RbMgBiBr<sub>6</sub> in P312 by PET-OMat-S (machine-learned potential) => volume 39 Å³/atom
TiSe2 in P63mc, +1.6% biaxial strain in the (0001) plane by optB88-vdW (remark: without LO-TO splitting) => top optical phonon 288 cm-1
MgLaRhSi<sub>2</sub> in I-4m2 by r2SCAN => volume 19 Å³/atom
BaPdH<sub>6</sub> in R-3m by PBEsol+SOC => elastic constant C13 22.32 GPa, elastic constant C33 47.06 GPa, elastic constant C44 19.46 GPa, Poisson's ratio (Hill average) 0.257, longitudinal speed of sound in a polycrystal 3.576 km/s, transverse speed of sound in a polycrystal 2.047 km/s
Ti<sub>3</sub>B<sub>2</sub> in P4/mbm by HISS => volume 12 Å³/atom
Si2Te3S in Cm by r2SCAN+D4 => energy of formation -0.2 eV/atom
CaLa<sub>2</sub>Ir in R3m, pressurized to 4 GPa by HSE06 => calculated band gap 0.0 eV
Tl3SbSe3 in R3m by r2SCAN => energy of formation -0.4 eV/atom
Al<sub>2</sub>PSb in P3m1, under uniaxial strain of +3% in the [11-20] direction, other dimensions fixed by HSE06 => calculated smallest direct gap 0.707 eV
CaRhCoP2 in I-4m2, +1.5% shear strain between [110] and [001] by HSE06 (remark: doubtful: the cells may differ in a second way, such as a distortion that only some of them made, so their differences needn't come from the stated change) => net moment 0.3 μB/atom
AgCl in P6<sub>3</sub>/mmc by PBEsol+D3(BJ) => calculated band gap 0.7 eV; vs experiment: AgCl (Fm-3m): band gap 3.2 eV (indirect)
delta-AuSn in P63/mmc by r2SCAN => lattice constant a 4.358 Å, lattice constant c 5.582 Å, density 11.42 g/cm³, mean distance to the nearest neighbour 2.834 Å; vs experiment: a = 4.322, c = 5.523 Å (NiAs type, 298 K), density 11.6 g/cm³ (NiAs type)
Be<sub>2</sub>Cd<sub>2</sub>SeTe<sub>3</sub> in Fmm2 by PET-OMAD-S (machine-learned potential) => bulk modulus 51 GPa
GaBNP in Pmc2<sub>1</sub> by PBEsol => volume 12 Å³/atom
La<sub>2</sub>CdO<sub>2</sub> in I4/mmm by PBEsol => volume 22 Å³/atom
SrCaNb<sub>2</sub>N<sub>2</sub>O<sub>4</sub> in I4mm by SevenNet-l3i5 (machine-learned potential) => highest zone-centre vibration of the computed cell 896.2 cm⁻¹